Computed values

Calculations on the (100) surface of Ga3PAs2 (C2) (5.9 Å film) with GW (G0W0@r2SCAN) yield a calculated band gap of 1.35 eV.